DFT results

Q: What does HSEsol give for Sr2ScNbO6 (space group P4/mcc) (remark: doubtful: it includes the strain energy of another functional's geometry)?
A: The energy relative to the I4/m order is 24.06 meV/atom.

Q: What does DFT-HSE06 give for Sr₂CrTaO₆ (space group #124) (remark: not the ground state; doubtful: it includes the strain energy of another functional's geometry)?
A: The energy relative to the I4/m order is 36.08 meV/atom.

Task: estimate the DFT-r2SCAN result for Sr₂RuMnO₆ (space group #124) (remark: doubtful: the cells may be in different spin or electronic states, so their differences needn't come from the stated change).
Answer: energy relative to the I4/m order -43.76 meV/atom

Task: estimate the rSCAN result for Ca₂HfTiO₆ (space group #124) (remark: doubtful: it includes the strain energy of another functional's geometry).
Answer: energy relative to the I4/m order 10.25 meV/atom